Simulation summary

With r2SCAN, we obtain for CoFeB in No. 127 a largest atomic moment of 2.47 μB, a magnetisation of 1.64 T and a size of the spin polarisation at Fermi level of 70 %.
Calculations on CuCaO2 in No. 63 with PBEsol yield a density of 4.57 g/cm³.
With r2SCAN, we obtain for PtMgO3 in No. 148 a net magnetic moment of 0.0 μB/atom.
Calculations on NbMnNi2 in Fm-3m with r2SCAN yield a volume of 13 Å³/atom.
With PBE, we obtain for GdMgAu2 in Fm-3m a shear modulus of 11 GPa and a Young's modulus of 31 GPa.
Calculations on MnK2Cl2F4 in No. 139 with HSE06 yield a narrowing of the HSE06 gap on aligning the spins of 0.22 eV and a HSE06 gap with parallel spins of 3.17 eV.
Calculations on CoFeAs2O8 in No. 81 with r2SCAN+U yield a volume of 17 Å³/atom.
With r2SCAN, we obtain for CoMnThSb2 in No. 139 a volume of 21 Å³/atom.